Computed values

Crystal  Symmetry  Method  Remark  Bulk/shear modulus ratio  Speed of longitudinal sound waves [km s⁻¹]  Transverse wave speed c_T [km s⁻¹]  Average sound velocity [km s⁻¹]  Debye temp. [K]  κ_min [W/m·K]
Ga₄PtRh  P4/mmm, No. 123  r2SCAN  metallic, and in good metals electrons carry most of the heat  5.84  4.20  1.57  1.78  206  0.62
Pt3Zn  I4/mmm  r2SCAN  metallic, and in good metals electrons carry most of the heat  3.28  4.25  1.98  2.23  270  0.76
In₃Au₂Ca₂  C2/m, No. 12  r2SCAN  metallic, and in good metals electrons carry most of the heat  2.50  3.40  1.74  1.95  200  0.46
MnCo2AuN  P4/mmm  r2SCAN  metallic, and in good metals electrons carry most of the heat  2.15  5.27  2.82  3.15  414  1.2
VPO₄·2H₂O  P2₁/c, No. 14  r2SCAN+U  -  1.93  6.68  3.70  4.12  581  1.8
Ir₂Rh₅Cr  I4/mmm, No. 139  r2SCAN  metallic, and in good metals electrons carry most of the heat  1.60  5.91  3.45  3.83  475  1.2
IrRhTi₄  C2/m, No. 12  r2SCAN  metallic, and in good metals electrons carry most of the heat  1.86  5.97  3.34  3.72  447  1.1
InSeF  C2/m, No. 12  r2SCAN+rVV10  -  2.58  2.86  1.45  1.62  175  0.42